crystal & space group & case & functional & remark & formation energy E_f [eV] \\
\hline
barium platinum aluminum phosphide (Ba2Pt6AlP) & R-3m, rhombohedral & neutral Ba_i defect, 30-atom supercell, referenced to the pure elements & SOGGA & doubtful: it includes the strain energy of another functional's geometry & 1.6 \\